{"compound": "In-Ga-Zn oxide (amorphous, 1:4:1 metal atomic ratio)", "system": "Ga atom (bonded to 5 O; 2.72 Å from the defect) at interstitial H (charge +1; as a hydroxyl; nearest metals Ga at 2.4 Å, Ga at 2.4 Å, Ga at 2.7 Å, In at 3.1 Å and Ga at 3.1 Å)", "method": "LAK on r²SCAN geometries", "remark": "such values missed their lab check; a learned potential made the glass", "gallium-71 quadrupolar coupling C_Q [MHz]": -9.5}
{"compound": "In-Ga-O in the amorphous phase (In:Ga at. ratio 1:2)", "system": "Ga atom (bonded to 4 O at 1.79 to 1.89 Å), no defects, quench #3", "method": "r²SCAN with semicore states", "remark": "such values missed their lab check; a learned potential made the glass", "gallium-71 quadrupolar coupling C_Q [MHz]": -17.9}